Task: estimate the r2SCAN with HSE06 band edges result for a magnesium-on-zinc antisite (Mg(Zn)) in ordered Mg0.4Zn0.6Se0.2S0.8 [I-4m2] (site 4e at 0 0 0.41, in the growth that favours it most).
Answer: E_form at the VBM (q = +2) 0.81 eV and E_form at the VBM (q = 0) 0.02 eV

Q: What does HSE06 give for the carbon-nitrogen pair (C(Si)–N(i)) in 4H-SiC [P63mc] (remark: the host may rearrange around C_Si–N_i(+3); C_Si–N_i can rearrange into a lower defect)?
A: The total magnetization for charge state q = +3 is 0 μ_B.

Q: What does r2SCAN with HSE06 band edges give for S on In's site in Bi2In4S9 [P-3c1] (site 4d at 1/3 2/3 0.02) (remark: further charges may be stable)?
A: The (+1/-1) level relative to the valence band maximum is 0.81 eV and the (+1/-1) level's depth below the conduction band minimum is 1.14 eV.

Q: What does HSE06 give for the carbon-vacancy pair (C(O)–Vac(O)) in monoclinic HfO2?
A: The metastable (+5/+4) level relative to the valence band maximum is 2.21 eV, the metastable (+5/+4) level's depth below the conduction band minimum is 3.48 eV, the metastable (+4/+3) level relative to the valence band maximum is 2.54 eV, the metastable (+4/+3) level's depth below the conduction band minimum is 3.15 eV, the metastable (+3/+2) level relative to the valence band maximum is 2.69 eV and the metastable (+3/+2) level's depth below the conduction band minimum is 3.00 eV.

Task: estimate the r2SCAN result for a neutral Ge vacancy in Sr3Al2Ge4 [C2/m] (site 4i at 0.29 0 0.94, Ge-rich).
Answer: ΔE_f without atomic relaxation 1.88 eV and Δμ_tot 0.0 μ_B

Q: What does r2SCAN with HSE06 band edges give for nitrogen at the oxygen position (N(O)) in Ca2TiO4 [Pnma] (site 4c at 0.05 0.25 0.72) (remark: further charges may be stable)?
A: The number of unpaired electrons in the +3 charge state is 0.00, the number of unpaired electrons in the 0 charge state is 1 and the number of unpaired electrons in the -1 charge state is 0.00.

Q: What does r2SCAN give for a (103)-oriented surface of AgCuCdSiS4 [I-4] (Ag-terminated, with S beneath, from the bulk band edges)?
A: The E_vac − E_CBM is 4.2 eV.

Q: What does r2SCAN give for a (100)-oriented surface of Sr2ZnGe2OS6 [P-421m] (S-terminated, with Sr beneath)?
A: The vertical relaxation of surface sulfur (negative towards the centre of the slab) is -0.11 Å.

Task: estimate the HSE06 result for interstitial S in KNaS [Pnma] (remark: further charges may be stable).
Answer: (0/-2) level relative to the valence band maximum 3.41 eV and (0/-2) level's depth below the conduction band minimum 0.21 eV

Task: estimate the HSE06 result for B on Si's site next to Sn on Ge's site in zinc-blende SiGe [F-43m] (an ordered alloy) (remark: B_Si–Sn_Ge(-1) can rearrange into a lower defect).
Answer: total magnetization for charge state q = -1 0 μ_B

Q: What does r2SCAN give for a neutral tellurium vacancy defect (Vac(Te)) in Sc2GeTe [P63/mmc] (Te-rich)?
A: The defect formation enthalpy ΔH_f is 3.8 eV.

Task: estimate the r2SCAN with HSE06 band edges result for P vacancy in ZnGeAsP [Cc] (in the growth that favours it most).
Answer: E_form at the VBM (q = +1) 1.28 eV, E_form at the VBM (q = 0) 1.80 eV, E_form at the VBM (q = -1) 2.62 eV, E_form at the VBM (q = -2) 4.27 eV and E_form at the VBM (q = -3) 5.57 eV

Task: estimate the HSE06 result for a randomly substituted solid solution of La1.5Y0.5O3 [Ia-3].
Answer: calculated band gap with SOC 4.99 eV, calculated lowest direct bandgap 5.17 eV and calculated band gap bowing parameter 0.60 eV

Q: What does r2SCAN give for a (101)-oriented surface of CrN [Immm] (N-terminated, with Cr beneath)?
A: The occupied surface-state energy relative to the VBM is 0.30 eV and the directionally averaged tensile surface stress is 0.4 N/m.

Q: What does r2SCAN+rVV10 give for SnGeTe3 [P21/c]?
A: The heat of formation is -0.1 eV/atom.

Task: estimate the HSE06 result for Li on Mg's site in Mg3HgSe4 [P-43m].
Answer: (+1/-1) level relative to the valence band maximum 0.70 eV and (+1/-1) level's depth below the conduction band minimum 1.63 eV

Q: What does r2SCAN with HSE06 band edges give for Al on Zr's site in Bi2PdZrO6 [C2] (in the growth that favours it most) (remark: further charges may be stable)?
A: The E_form at the VBM (q = -1) is 1.25 eV.

Q: What does r2SCAN give for a (116)-oriented surface of Ca2YW2O8(AsO4) [I41/a] (O-terminated, with O, O and O beneath, from the bulk band edges)?
A: The E_vac − E_CBM is 3.5 eV.

Task: estimate the r2SCAN result for the (100) surface of MgTiIrAl [F-43m] (ending in half a plane of TiAl over MgIr).
Answer: surface energy averaged over both terminations 1.93 J/m2 and mean direction-averaged surface stress (tensile positive) 2.5 N/m

Task: estimate the r2SCAN with HSE06 band edges result for magnesium at the scandium position (Mg(Sc)) in ordered Sc0.5Al0.5N [Pmc21] (in the growth that favours it most) (remark: further charges may be stable).
Answer: E_form at the VBM (q = +1) 1.88 eV, E_form at the VBM (q = 0) 1.17 eV and E_form at the VBM (q = -1) 1.78 eV

Task: estimate the r2SCAN result for a (100)-oriented surface of ordered inverse spinel MgGa2O4 [P4122] (terminated by a half-occupied layer of Ga2O4, with MgGa3O4 beneath).
Answer: occupied surface-state energy relative to the VBM 1.19 eV and directionally averaged tensile surface stress -1.0 N/m

Task: estimate the r2SCAN result for a (101)-oriented surface of Sr5Ga6O14 [P21/c] (terminated by a half-occupied layer of O, with a half-occupied layer of O and O beneath, from the bulk band edges).
Answer: E_vac − E_CBM 2.3 eV

Task: estimate the r2SCAN result for a (10-14)-oriented surface of MgHfN2 [R-3m] (MgHfN2-terminated, with MgHfN2 beneath).
Answer: surface energy σ 1.4 J/m2

Q: What does HSE06 give for the gallium-hydrogen pair (Ga(Mg)–H(i)) in B1 MgO (remark: shallow levels aren't counted)?
A: The maximum stable defect charge q is 2 e and the lowest stable charge state q_min is -2 e.

Q: What does r2SCAN+U give for a (100)-oriented surface of perovskite NaNiF3 (terminated by 2 F, with Na beneath, from the bulk band edges)?
A: The ionization potential is 7.9 eV.

Task: estimate the r2SCAN with HSE06 band edges result for Ta on Mg's site in MgZn7Se8 [F-43m] (in the growth that favours it most) (remark: further charges may be stable).
Answer: E_form at the VBM (q = +3) -0.98 eV, E_form at the VBM (q = +2) -0.39 eV and E_form at the VBM (q = +1) 0.62 eV

Q: What does HSE06 give for nitrogen at the oxygen position (N(O)) in AgCoO2 [P63/mmc] (site 4f at 1/3 2/3 0.16)?
A: The (0/-1) level relative to the valence band maximum is 1.04 eV and the (0/-1) level's depth below the conduction band minimum is 1.72 eV.

Task: estimate the r2SCAN+rVV10 with HSE06 band edges result for Sr on Ag's site in AgCuCdSiTe4 [I-4] (in the growth that favours it most).
Answer: formation energy ΔE_f with the Fermi level at the center of the bandgap 2.04 eV

Task: estimate the r2SCAN+rVV10 with HSE06 band edges result for aluminum at the tin position (Al(Sn)) in ordered SnTe0.5S1.5 [C2/m] (site 4i at 0.25 0 0.5).
Answer: (0/-1) level relative to the valence band maximum 0.40 eV and (0/-1) level's depth below the conduction band minimum 0.66 eV

Q: What does r2SCAN with HSE06 band edges give for europium at the calcium position (Eu(Ca)) in CaZnOS [P63mc]?
A: The number of unpaired electrons in the +1 charge state is 6 and the number of unpaired electrons in the 0 charge state is 7.

Task: estimate the r2SCAN with HSE06 band edges result for zirconium at the lanthanum position (Zr(La)) in double perovskite La2MgTiO6 (in the growth that favours it most) (remark: further charges may be stable).
Answer: formation energy ΔE_f with the Fermi level at the center of the bandgap -0.17 eV

Q: What does r2SCAN with HSE06 band edges give for Sb vacancy in IrSbAs [P21/c] (remark: further charges may be stable)?
A: The emission FWHM at 300 K for electron capture in charge state 0 is 0.21 eV.